Calculated properties

Crystal	Space group	Case	Functional	Remark	Result
ordered HfS1.25Se0.5Te0.25	Cm	neutral V_Hf (next to 3 S, 1 Se and 2 Te), 24-atom simulation cell, with respect to the elemental phases	OFR2	doubtful: it includes the strain energy of another functional's geometry	formation energy 5.1 eV
Bi3Ni	Pnma	(010) surface, thickness t = 4.1 Å	LDA	doubtful: it includes the strain energy of another functional's geometry	surface energy 0.7 J/m²